compound; space group; functional; Hf 5d electron count per atom (filled states); hafnium 5d band centre (filled states only, Fermi level at zero) [eV]; Ti 3d electron count per atom (filled states); titanium 3d band centre (filled states only, Fermi level at zero) [eV]; Zn 3d electron count per atom (filled states); zinc 3d band centre (filled states only, Fermi level at zero) [eV]
HfTi2Zn3; P-3m1; r2SCAN; 3.8; -2.02; 3.1; -1.32; 9.9; -7.36